Simulation summary

With rev-vdW-DF2, we obtain for solid Ga2(C5H8N3)2(Me)4 (C5H8N3 has SMILES C1CN2CC[N-]C2=N1) (molecular crystal, space group P-1, 2 formula units per primitive cell, hypothetical packing copied from the Al analogue, an ordered model of a disordered crystal) a ρ of 1.602 g/cm^3.
With r2SCAN+rVV10, we obtain for monoclinic HfO2, space group P21/c, doped with lanthanum (12.5% of cation sites) and containing 3.12% compensating oxygen vacancies (stress-free, one quasi-random Hf28La4O62 cell) a mass density of 9.525 g/cm^3 and an effective frequency of the polar phonons of 319 cm-1.
With r2SCAN+rVV10, we obtain for In,Ta-codoped polar orthorhombic HfO2 (Pca2₁) with 3.12% In and 3.12% Ta on the cation sites (stress-free, one quasi-random Hf30InTaO64 cell) a mass density of 10.464 g/cm^3 and an effective frequency of the polar phonons of 310 cm-1.
Calculations on polar orthorhombic (Pca21) Hf0.5Zr0.5O2 with Mn on 6.25% of the cation sites and compensating vacancies on 3.12% of the O sites (stress-free, one quasi-random Hf15Zr15Mn2O62 cell) with r2SCAN+rVV10 yield a mass density of 7.961 g/cm^3 and an effective frequency of the polar phonons of 304 cm-1.
With r2SCAN+rVV10, we obtain for polar orthorhombic (Pca21) HfO2 with Al on 6.25% of the cation sites and compensating vacancies on 1.56% of the O sites ((001) film at -2% biaxial strain, one quasi-random Hf30Al2O63 cell) a mass density of 10.429 g/cm^3 and an effective frequency of the polar phonons of 308 cm-1.
Calculations on yttrium-doped wurtzite Al0.83Sc0.17N (16.7% of cation sites) (stress-free, one quasi-random Al32Sc8Y8N48 cell) with r2SCAN+rVV10 yield a mass density of 3.750 g/cm^3, an effective polar-mode frequency perpendicular to the c-axis of 571 cm-1 and an effective polar-mode frequency along the c-axis of 475 cm-1.
Calculations on randomly placed Si vacancies in niobium disilicide (NbSi2) (P6_222) (12.2 per 100 lattice sites, or 18% of the Si sites) with GGA-PBEsol (remark: many defects may have changed form on relaxing; not fully relaxed) yield a ρ of 5.53 g/cm^3 and a volumetric strain with respect to the ideal crystal with an equal number of sites (error bar of at least 0.5 percentage points) of -3.8 %.
With GGA-PBEsol, we obtain for randomly placed interstitial N atoms in Ta (Im-3m) (3.0 per 100 lattice sites) a ρ of 17.0 g/cm^3 and a volumetric strain with respect to the ideal crystal with an equal number of sites (error bar of at least 0.5 percentage points) of 1.1 %.